GGA-PBE run on GaAl2As2Sb (space group Cm), (0 1 0) slab, 8.4 Å film finished: mean distance to the nearest neighbour = 2.505 Å, distance between the film's outermost nuclei = 7.081 Å, shortest distance between two atoms = 2.452 Å
MS2 run on Pb2TiSnO6 (space group Amm2), neutral Vac_O (site 2 of 5), 30-atom cell finished: computed widest gap near the Fermi level = 2.119 eV, computed gap between filled and empty levels = 2.119 eV
MACE-MPA-0 (machine-learned potential) run on SrMn2P2 (space group P-3m1) finished: volume = 18 Å³ per atom
HSE06@PBE run on h-MgO (space group P63/mmc), (11-20) surface, 8.8 Å film finished: ionization potential = 6.6 eV [observed: MgO (Fm-3m): ionisation energy 6.7 eV (MIES)]
LAK run on TiGeO4 (space group Cmmm) (remark: doubtful: it includes the strain energy of another functional's geometry) finished: energy of formation = -2.6 eV per atom
r²SCAN run on Mo3Al8 (space group C2/m), neutral Mo vacancy (11-fold site), 33-atom cell finished: mean outward shift of the defect site's first shell of neighbours = -0.004 Å, largest shift of a host atom = 0.188 Å
GGA-PBE run on CdZnSSe (space group P3m1), (11-20) slab, 6.1 Å film finished: surface energy = 0.2 J/m²
GGA-PBE run on HfO2 (space group Pca21) (remark: doubtful: it includes the strain energy of another functional's geometry) finished: energy of formation = -3.5 eV per atom [observed: HfO2 (monoclinic, P21/c): formation enthalpy -1117.6 kJ/mol (298 K, combustion calorimetry)]
optB88-vdW run on Ga2Ta3 (space group P4/mbm), (1 0 0) slab, 13.7 Å film finished: density of states within about 0.2 eV of the Fermi level = 0.590 states/eV per atom
MACE-MPA-0 (machine-learned potential) run on InGaPSb (space group R3m), neutral Ga_In (next to 1 P and 3 Sb), 32-atom cell, from the pure elements finished: defect formation energy = -0.4 eV
LDA run on Pb5Se3Te2 (space group C2/m), (1 0 0) slab, 12.7 Å film finished: electron affinity = 4.2 eV
GGA-PBE run on Co2Pd (space group P-3m1), (11-20) slab, 3.9 Å film finished: mean distance to the nearest neighbour = 2.406 Å, distance between the film's outermost nuclei = 2.782 Å, shortest distance between two atoms = 2.246 Å
GGA-PBE run on HfTiN2 (space group P4/mmm), Cl_N (next to 4 Hf and 2 Ti), under +2% of biaxial strain in the (001) plane, 1 in 16 (remark: doubtful: it includes the strain energy of another functional's geometry) finished: substitution energy = 5.1 eV
GGA-PBE run on HfSnSe4, sheet finished: density of states within about 0.4 eV of the Fermi level = 0.212 states/eV per atom
GGA-PBE run on Ta2NbN3 (space group P-6m2), neutral Vac_N (next to 3 Nb and 3 Ta), 24-atom cell, from the pure elements finished: defect formation energy = 4.5 eV
GGA-PBEsol run on Y2CO (space group R-3m), N_O, 1 in 7 finished: lattice constant a = 3.482 Å, lattice constant c = 17.04 Å, mean distance from the doped site to its 6 nearest neighbours = 2.448 Å, change in volume per atom = 0.160 %